Relaxed structures from a DFT study of interstitial Be at the P core of the 30° Shockley partial in InP (F-43m)

They can include metastable forms and reference structures, such as a clean host or a free molecule. Learned potentials proposed many of the starting structures, and made any amorphous part.

The defect in the dipole's cell (BeIn288P288, charge +1, net moment 1 μB), relaxed in r2SCAN:
577
Lattice="22.3452 -20.4671 0.9988 21.172 20.4671 -0.9253 0 0 16.707" pbc="T T T"
P 13.008 9.79 -0.406
In 27.549 7.229 -0.255
P 27.519 9.784 -0.255
In 15.437 10.629 -0.277
In 29.913 10.659 -0.34
P 15.469 13.191 -0.253
P 17.897 6.387 -0.228
P 25.146 6.378 -0.193
In 20.315 7.229 -0.191
P 20.289 9.785 -0.207
In 22.702 10.634 -0.202
P 22.708 13.192 -0.163
In 17.893 14.039 -0.174
In 25.116 14.047 -0.197
In 25.216 3.824 -0.134
P 17.966 16.598 -0.082
P 25.158 16.606 -0.113
In 20.391 17.466 -0.057
In 15.785 0.431 0.039
In 22.946 0.417 0.026
P 13.401 -0.438 0.116
In 28.001 -2.984 0.239
In 13.502 -3 0.283
P 30.53 -7.231 0.393
P 32.97 -3.745 0.373
In 11.161 -6.48 0.487
In 32.949 -6.332 0.485
P 11.142 -3.941 0.495
Be 9.971 -0.651 0.467
P 8.738 -7.265 0.623
In 6.384 -2.988 0.748
In 35.413 -2.963 0.836
P 6.529 -0.419 0.893
In 4.146 0.445 0.982
P 42.953 -0.442 1.101
In 40.566 0.429 1.161
P 4.415 2.994 1.243
P 35.654 -0.417 1.262
In 6.855 3.841 1.301
P 6.923 6.397 1.417
In 35.962 3.912 1.507
P 35.978 6.452 1.553
In 9.363 7.203 1.613
P 11.887 2.931 1.73
P 33.546 3.156 1.716
In 31.144 7.297 1.701
P 31.132 9.84 1.731
In 11.797 10.666 1.664
In 14.306 3.831 1.844
P 14.246 6.387 1.765
P 28.763 6.396 1.83
P 16.656 9.788 1.823
In 26.309 10.625 1.84
In 28.811 3.841 1.887
P 21.526 6.377 1.904
In 16.672 7.23 1.85
In 23.935 7.224 1.894
P 23.903 9.779 1.884
In 19.077 10.633 1.879
P 19.096 13.192 1.917
P 26.3 13.178 1.881
In 21.511 14.046 1.934
P 19.185 2.976 1.952
P 26.424 2.971 1.961
In 21.596 3.823 1.969
P 21.573 16.604 2.026
In 23.985 17.474 1.999
P 31.309 -0.45 2.052
P 24.182 -0.441 2.111
In 19.342 0.426 2.121
In 26.575 0.42 2.078
In 21.943 -16.616 2.248
P 16.94 -0.426 2.166
In 12.28 0.449 2.248
In 33.547 0.679 2.155
P 19.534 -17.481 2.291
P 22.01 -14.059 2.334
In 24.425 -13.206 2.341
In 21.999 -6.39 2.338
P 21.933 -3.836 2.261
In 17.092 -2.979 2.29
In 24.345 -2.992 2.272
In 17.213 -13.182 2.393
P 17.208 -10.631 2.422
P 24.449 -10.648 2.371
In 19.617 -9.788 2.373
In 26.869 -9.804 2.417
P 19.588 -7.234 2.354
P 26.861 -7.244 2.386
In 14.75 -6.393 2.438
P 14.691 -3.835 2.383
P 29.242 -3.835 2.362
In 31.666 -2.978 2.415
In 29.283 -6.398 2.461
P 9.969 -0.612 2.47
P 31.729 -10.688 2.561
In 12.374 -9.802 2.553
P 12.351 -7.251 2.59
P 34.164 -7.223 2.6
In 9.951 -3.156 2.63
In 7.527 -6.449 2.728
In 36.6 -6.411 2.824
P 7.537 -3.9 2.808
P 36.659 -3.847 2.91
In 39.108 -3.017 3.011
In 7.73 0.482 3.009
P 2.996 -0.433 3.083
In 0.601 0.435 3.145
P 39.366 -0.464 3.231
In 37 0.408 3.321
P 8.1 2.985 3.405
P 37.117 2.974 3.56
P 10.581 6.314 3.73
In 34.778 7.28 3.656
In 10.576 3.73 3.755
In 32.344 4.006 3.807
P 32.347 6.525 3.795
In 13 7.211 3.835
P 13.007 9.786 3.773
In 29.924 10.652 3.836
In 27.551 7.24 3.921
P 27.523 9.792 3.921
In 15.432 10.634 3.901
P 15.457 13.199 3.926
P 15.538 2.969 3.968
P 30.016 2.985 3.972
In 17.96 3.823 4.027
In 25.213 3.826 4.041
P 17.892 6.379 3.951
P 25.151 6.38 3.981
In 20.31 7.224 3.988
P 20.287 9.781 3.969
In 22.7 10.632 3.976
P 22.71 13.19 4.015
In 17.884 14.039 4.006
In 25.119 14.046 3.984
In 30.097 0.421 4.133
P 22.816 2.971 4.064
P 17.946 16.598 4.106
P 25.17 16.606 4.07
In 20.369 17.465 4.121
P 27.733 -0.455 4.203
P 20.584 -0.436 4.197
In 22.976 0.42 4.187
P 23.133 -17.475 4.334
In 25.554 -16.613 4.337
In 20.72 -2.987 4.341
In 15.734 0.428 4.258
In 18.343 -16.617 4.391
P 25.63 -14.056 4.431
In 20.805 -13.203 4.427
P 23.213 -7.241 4.433
In 18.38 -6.392 4.443
P 18.318 -3.839 4.368
P 25.57 -3.846 4.379
In 27.987 -3 4.424
P 13.326 -0.439 4.409
P 18.396 -14.059 4.468
In 28.054 -13.208 4.499
P 20.818 -10.646 4.459
P 28.09 -10.646 4.517
In 16.003 -9.794 4.519
In 23.232 -9.798 4.456
P 15.977 -7.243 4.507
In 25.631 -6.402 4.463
In 13.502 -2.994 4.482
P 13.601 -10.648 4.609
In 30.518 -9.804 4.629
P 30.53 -7.229 4.57
P 32.983 -3.753 4.557
In 11.14 -6.419 4.699
In 32.952 -6.341 4.664
P 8.739 -7.266 4.804
P 11.116 -3.853 4.761
In 6.408 -3.009 4.933
In 35.441 -2.997 5
P 6.618 -0.446 5.103
In 4.213 0.44 5.178
P 42.886 -0.441 5.278
In 33.544 0.67 5.306
P 35.784 -0.465 5.409
In 40.499 0.432 5.358
P 4.425 2.993 5.424
In 6.86 3.844 5.491
P 6.924 6.399 5.596
In 35.969 3.905 5.661
P 35.979 6.445 5.729
In 9.361 7.209 5.788
In 11.796 10.667 5.841
P 11.84 2.881 5.919
P 33.561 3.132 5.852
P 14.23 6.355 5.944
In 31.137 7.299 5.907
P 31.132 9.837 5.916
In 14.276 3.789 6.027
In 28.798 3.845 6.047
P 28.755 6.397 6.006
In 16.658 7.214 6.026
P 16.649 9.776 5.996
In 26.311 10.621 6.019
P 19.2 2.977 6.126
P 26.414 2.97 6.135
In 21.608 3.825 6.146
P 21.53 6.379 6.08
In 23.94 7.223 6.07
P 23.904 9.778 6.061
In 19.07 10.623 6.055
P 19.091 13.183 6.09
P 26.3 13.174 6.061
In 21.505 14.04 6.108
P 31.427 -0.408 6.198
P 21.561 16.599 6.195
In 23.969 17.473 6.167
P 17.017 -0.442 6.299
P 24.155 -0.446 6.299
In 19.399 0.429 6.277
In 26.539 0.418 6.28
In 21.928 -16.613 6.428
P 21.93 -3.839 6.442
P 19.517 -17.479 6.473
P 22.002 -14.056 6.511
In 24.417 -13.199 6.518
P 24.446 -10.641 6.548
P 19.587 -7.237 6.535
In 21.997 -6.394 6.517
P 14.736 -3.869 6.536
P 29.255 -3.821 6.539
In 17.123 -2.994 6.457
In 24.341 -2.996 6.452
In 12.11 0.394 6.549
In 17.213 -13.185 6.568
P 17.206 -10.635 6.602
In 19.615 -9.791 6.551
In 26.868 -9.798 6.598
P 26.865 -7.237 6.564
In 14.774 -6.421 6.605
In 29.288 -6.388 6.64
In 31.679 -2.946 6.588
P 31.728 -10.684 6.737
In 12.387 -9.851 6.709
P 12.386 -7.312 6.719
P 34.162 -7.224 6.781
In 7.531 -6.457 6.911
In 9.932 -3.114 6.928
In 36.593 -6.401 7.01
P 7.53 -3.91 7.01
P 36.638 -3.836 7.113
In 39.081 -2.996 7.194
P 2.955 -0.431 7.221
In 0.573 0.441 7.289
In 7.668 0.45 7.27
P 39.271 -0.438 7.427
In 36.884 0.465 7.571
P 8.085 2.969 7.588
P 9.928 -0.633 7.74
P 37.09 3.013 7.751
In 34.771 7.263 7.841
In 10.561 3.743 7.936
P 10.575 6.322 7.904
P 13.006 9.786 7.948
In 32.35 3.905 7.972
P 32.356 6.452 7.962
In 12.997 7.213 8.009
In 29.912 10.64 8.017
P 15.562 2.974 8.137
P 29.991 3 8.136
P 17.898 6.387 8.125
In 27.548 7.224 8.106
P 20.286 9.783 8.147
P 27.517 9.777 8.1
In 15.433 10.63 8.075
P 15.461 13.194 8.098
P 22.819 2.969 8.246
In 17.976 3.835 8.196
In 25.22 3.823 8.226
P 25.146 6.376 8.161
In 20.316 7.228 8.163
In 22.699 10.628 8.153
P 22.699 13.184 8.191
In 17.885 14.04 8.178
In 25.105 14.034 8.158
P 25.127 16.589 8.243
In 30.159 0.459 8.25
P 17.949 16.599 8.268
In 20.37 17.468 8.294
P 20.571 -0.435 8.394
P 27.778 -0.44 8.355
In 15.872 0.442 8.38
In 22.965 0.417 8.382
P 23.127 -17.472 8.507
In 25.548 -16.606 8.509
In 20.72 -2.987 8.523
P 13.536 -0.49 8.468
In 18.328 -16.612 8.574
P 18.39 -14.055 8.649
P 25.626 -14.05 8.605
In 20.8 -13.201 8.606
P 20.817 -10.644 8.638
In 23.231 -9.796 8.634
P 23.214 -7.239 8.611
In 18.378 -6.396 8.626
In 25.632 -6.396 8.64
P 18.319 -3.841 8.556
P 25.574 -3.839 8.555
In 13.56 -3.044 8.638
In 27.991 -2.986 8.598
In 28.054 -13.213 8.679
P 28.088 -10.649 8.696
In 15.996 -9.804 8.701
P 15.974 -7.251 8.694
P 30.527 -7.23 8.748
P 32.976 -3.749 8.734
P 13.592 -10.657 8.797
In 30.516 -9.803 8.806
In 11.183 -6.579 8.836
In 32.947 -6.333 8.842
P 11.24 -4.064 8.847
P 8.742 -7.286 8.979
In 6.346 -3.009 9.102
In 35.416 -2.932 9.198
P 6.379 -0.447 9.253
P 42.904 -0.439 9.444
In 4.047 0.474 9.356
In 40.518 0.43 9.503
P 35.61 -0.395 9.613
P 4.403 3.007 9.604
In 6.859 3.832 9.671
P 6.92 6.39 9.779
In 35.927 3.891 9.872
P 35.974 6.437 9.918
P 9.977 -0.643 9.99
P 33.524 3.124 10.049
In 9.358 7.208 9.966
In 11.795 10.669 10.017
P 11.9 2.924 10.059
P 14.248 6.383 10.114
In 31.147 7.283 10.061
P 31.136 9.825 10.086
In 14.313 3.826 10.192
P 28.764 6.385 10.186
In 16.672 7.23 10.202
P 16.654 9.789 10.173
P 23.907 9.781 10.238
In 19.074 10.633 10.232
In 26.314 10.628 10.196
P 26.309 13.183 10.231
P 19.197 2.978 10.304
P 26.429 2.968 10.318
In 21.607 3.826 10.324
In 28.822 3.828 10.256
P 21.531 6.38 10.258
In 23.941 7.226 10.251
P 19.088 13.191 10.269
In 21.502 14.043 10.286
In 23.959 17.468 10.348
P 31.267 -0.457 10.354
In 26.577 0.415 10.442
P 21.551 16.601 10.376
P 16.994 -0.433 10.509
P 24.182 -0.442 10.476
In 12.256 0.411 10.455
In 19.383 0.43 10.479
P 19.514 -17.481 10.646
In 21.923 -16.612 10.602
P 21.933 -3.837 10.622
In 17.124 -2.986 10.643
In 24.344 -2.993 10.63
P 21.999 -14.056 10.688
In 24.415 -13.203 10.696
P 24.442 -10.646 10.726
In 19.614 -9.792 10.731
P 19.588 -7.238 10.715
P 26.854 -7.245 10.741
In 21.999 -6.392 10.696
P 14.736 -3.864 10.741
P 29.231 -3.842 10.717
In 33.509 0.658 10.683
In 17.205 -13.19 10.751
P 17.205 -10.638 10.783
In 26.863 -9.803 10.774
In 14.77 -6.418 10.791
In 29.276 -6.401 10.817
In 9.968 -3.115 10.818
In 31.648 -2.961 10.756
P 31.727 -10.684 10.914
In 12.388 -9.849 10.91
P 12.384 -7.309 10.937
P 34.163 -7.221 10.956
In 7.538 -6.436 11.076
P 7.562 -3.884 11.14
In 36.596 -6.403 11.177
In 7.814 0.424 11.176
P 36.655 -3.841 11.267
In 39.102 -3.011 11.367
P 2.911 -0.438 11.431
In 0.535 0.442 11.497
P 39.36 -0.461 11.589
In 36.976 0.376 11.687
P 8.143 2.926 11.738
P 37.096 2.957 11.92
In 34.777 7.278 12.022
In 10.602 3.738 12.084
P 10.587 6.319 12.074
P 13.008 9.791 12.124
In 32.379 3.991 12.165
P 32.35 6.516 12.154
In 13.006 7.218 12.182
In 29.926 10.65 12.187
P 15.548 2.977 12.314
P 30.04 2.968 12.327
P 17.896 6.383 12.302
P 25.155 6.378 12.337
In 20.314 7.227 12.339
In 27.557 7.235 12.277
P 20.289 9.784 12.321
P 27.525 9.789 12.275
In 15.434 10.638 12.252
In 22.702 10.634 12.328
P 15.457 13.201 12.277
In 25.119 14.048 12.329
P 22.821 2.971 12.423
In 17.969 3.827 12.375
In 25.221 3.823 12.4
P 22.711 13.193 12.364
In 17.883 14.042 12.361
P 25.17 16.608 12.406
In 30.123 0.391 12.483
P 17.944 16.6 12.461
In 20.366 17.466 12.479
P 13.334 -0.455 12.613
P 27.74 -0.454 12.565
P 20.586 -0.433 12.574
In 15.736 0.432 12.552
In 22.982 0.42 12.557
P 23.118 -17.471 12.685
In 18.315 -16.624 12.747
In 25.541 -16.604 12.693
P 18.32 -3.836 12.739
P 25.566 -3.846 12.737
In 20.723 -2.985 12.704
P 18.39 -14.064 12.827
P 25.624 -14.049 12.786
In 20.798 -13.206 12.784
P 20.815 -10.647 12.817
In 23.228 -9.799 12.813
P 23.21 -7.242 12.792
In 18.381 -6.39 12.805
In 25.628 -6.402 12.819
In 13.506 -3.009 12.804
In 27.982 -2.998 12.779
In 28.051 -13.207 12.855
P 28.09 -10.645 12.871
In 16.004 -9.793 12.882
P 15.978 -7.242 12.877
P 30.533 -7.227 12.923
P 32.987 -3.735 12.901
P 13.603 -10.648 12.986
In 30.519 -9.801 12.984
In 11.142 -6.428 12.992
In 32.951 -6.321 13.014
P 11.113 -3.863 12.965
P 8.74 -7.267 13.151
In 6.404 -2.993 13.255
P 6.604 -0.427 13.309
In 35.453 -2.979 13.366
In 4.2 0.443 13.462
In 33.59 0.653 13.493
P 42.88 -0.442 13.652
In 40.494 0.429 13.72
P 35.832 -0.474 13.82
P 4.433 2.99 13.763
In 6.879 3.822 13.811
P 6.931 6.383 13.937
In 35.955 3.903 14.021
P 35.983 6.447 14.093
In 9.367 7.201 14.138
P 11.884 2.945 14.248
P 33.571 3.102 14.22
In 11.795 10.67 14.193
P 14.247 6.386 14.294
In 31.144 7.3 14.261
P 16.657 9.789 14.348
P 31.133 9.842 14.272
In 14.31 3.83 14.376
In 28.82 3.835 14.393
P 21.529 6.377 14.433
P 28.763 6.392 14.361
In 16.673 7.231 14.378
In 23.938 7.223 14.423
P 23.903 9.778 14.413
In 19.078 10.632 14.408
In 26.31 10.622 14.371
P 19.099 13.19 14.442
P 26.297 13.176 14.409
P 19.192 2.978 14.481
P 26.427 2.97 14.494
In 21.603 3.823 14.5
In 21.514 14.047 14.46
P 21.578 16.605 14.546
In 23.989 17.477 14.514
P 31.479 -0.384 14.558
In 19.354 0.427 14.634
In 26.559 0.418 14.644
P 16.954 -0.428 14.651
P 24.168 -0.442 14.667
In 12.207 0.452 14.707
P 19.511 -17.48 14.823
In 21.922 -16.613 14.782
P 21.93 -3.836 14.805
In 17.097 -2.98 14.811
In 24.341 -2.993 14.81
P 22.001 -14.057 14.866
In 17.213 -13.182 14.926
In 24.416 -13.199 14.875
P 24.447 -10.641 14.902
In 19.616 -9.788 14.91
P 19.586 -7.233 14.896
P 26.867 -7.236 14.917
In 21.997 -6.391 14.875
P 14.7 -3.842 14.898
P 29.26 -3.82 14.888
In 31.677 -2.915 14.925
P 17.208 -10.631 14.964
In 26.869 -9.797 14.951
In 14.755 -6.399 14.96
In 29.291 -6.384 14.991
P 31.73 -10.689 15.089
In 12.375 -9.806 15.068
P 12.355 -7.257 15.072
P 34.162 -7.22 15.131
In 9.922 -3.159 15.111
P 9.933 -0.606 15.173
In 7.523 -6.452 15.256
P 7.517 -3.904 15.335
In 36.597 -6.41 15.366
P 36.65 -3.849 15.469
In 7.643 0.483 15.472
In 39.089 -2.997 15.555
P 3.008 -0.428 15.558
In 0.613 0.436 15.643
P 39.31 -0.444 15.81
In 36.931 0.465 15.923
P 8.098 2.973 15.929
P 37.105 3.013 16.104
In 34.768 7.29 16.188
In 10.58 3.732 16.28
In 32.368 3.906 16.306
P 10.581 6.315 16.258
P 32.362 6.456 16.323
In 13.001 7.216 16.362
P 15.551 2.976 16.495
P 30.009 3.003 16.499
In 30.204 0.461 16.596
P 22.814 2.969 16.599
In 17.966 3.833 16.552
P 20.544 -0.432 16.746
P 27.815 -0.435 16.722
P 23.138 -17.474 16.853
In 18.34 -16.612 16.929
In 25.561 -16.615 16.855
P 18.296 -3.829 16.91
P 25.583 -3.836 16.91
In 20.704 -2.983 16.877
P 18.398 -14.055 17.003
P 25.633 -14.057 16.955
In 20.806 -13.201 16.962
In 28.06 -13.218 17.021
P 28.092 -10.653 17.044
P 20.823 -10.644 16.992
In 23.236 -9.794 16.989
P 15.958 -7.231 17.05
P 23.22 -7.238 16.966
In 18.366 -6.385 16.979
In 25.637 -6.394 16.993
In 15.991 -9.786 17.055
P 13.582 -10.626 17.153
In 30.519 -9.807 17.158
